| crystal | space group | case | method | remark | emission width at 0 K (electron capture at charge +2) [eV] |
|---|---|---|---|---|---|
| monoclinic HfO2 | P21/c | N on O's site next to a vacancy of O, on the O site with 3 Hf neighbours at a mean 2.08 Å and the O site with 3 Hf neighbours at a mean 2.08 Å, net spin 1 μB at charge +2 and 0 μB at charge +1, in a metastable form at charge +1 | HSE06 hybrid DFT | one charge is never the lowest (negative U); such values missed their lab check | 0.52 |